When Ba$_3$AsP (P2$_1$/c) is calculated with r²SCAN+rVV10, the VB1–VB2 splitting is 0.03 eV. We ran r²SCAN+rVV10 on La$_4$Se$_5$S (Immm) and found that its VB1–VB2 splitting is 0.02 eV.